compound & symmetry & case & method & result & experiment \\
\hline
CoNiSi$_4$ (cobalt nickel silicide) & P4/mmm & - & GGA-PBE & a-axis lattice constant 3.812 Å; lattice parameter c 5.367 Å; D$_{calc}$ 4.895 g cm⁻³; average nearest-neighbor distance ⟨d$_{NN}$⟩ 2.322 Å; minimum first-shell coordination distance d$_{min}$ of Ni 2.344 Å; first-shell Ni bond distance (max.) 2.344 Å & - \\
HfTiN2 & C2/m & +2.4% biaxial strain in the (001) plane & r²SCAN & a-axis lattice constant 10.53 Å; length of lattice vector b 3.180 Å; lattice parameter c 5.333 Å; D$_{calc}$ 9.605 g cm⁻³; average nearest-neighbor distance ⟨d$_{NN}$⟩ 2.151 Å; minimum first-shell coordination distance d$_{min}$ of Ti 2.125 Å & - \\
CaPbTi2O6 & Pmm2 & - & GGA-PBEsol & a-axis lattice constant 3.764 Å; length of lattice vector b 7.598 Å; lattice parameter c 4.389 Å; D$_{calc}$ 5.807 g cm⁻³; average nearest-neighbor distance ⟨d$_{NN}$⟩ 1.965 Å & - \\
Bi$_3$SbTe$_6$ & R3m & (0001)-plane biaxial strain: -0.5% & r²SCAN+D3(BJ) & a-axis lattice constant 4.343 Å; lattice parameter c 62.83 Å; D$_{calc}$ 7.349 g cm⁻³; average nearest-neighbor distance ⟨d$_{NN}$⟩ 3.075 Å; minimum first-shell coordination distance d$_{min}$ of Te 3.009 Å; first-shell Te bond distance (max.) 3.247 Å & - \\
K$_3$NaCrCl$_6$ (potassium sodium chromium chloride) & R$\bar{3}$m & 2 GPa & r²SCAN & a-axis lattice constant 12.32 Å; lattice parameter c 6.559 Å; D$_{calc}$ 2.340 g cm⁻³; average nearest-neighbor distance ⟨d$_{NN}$⟩ 2.660 Å; minimum first-shell coordination distance d$_{min}$ of Cl 2.507 Å; first-shell Cl bond distance (max.) 2.507 Å & - \\
Mo$_6$Mn$_4$Ru$_5$ intermetallic & P4$_2$/mnm & - & GGA-PBE & a-axis lattice constant 9.462 Å; lattice parameter c 4.855 Å & - \\
SiSn & Fm$\bar{3}$m & - & GGA-PBE & a-axis lattice constant 5.657 Å; D$_{calc}$ 5.385 g cm⁻³; average nearest-neighbor distance ⟨d$_{NN}$⟩ 2.829 Å & - \\
alpha-quartz SiO$_2$ & - & - & GGA-PBEsol & a-axis lattice constant 4.948 Å; lattice parameter c 5.441 Å; D$_{calc}$ 2.594 g cm⁻³; average nearest-neighbor distance ⟨d$_{NN}$⟩ 1.621 Å; minimum first-shell coordination distance d$_{min}$ of Si 1.621 Å; first-shell Si bond distance (max.) 1.624 Å & a = 4.913, c = 5.405 Å (alpha quartz, 298 K, X-ray powder diffraction), density = 2.66 g/cm³ (quartz, amethyst variety) \\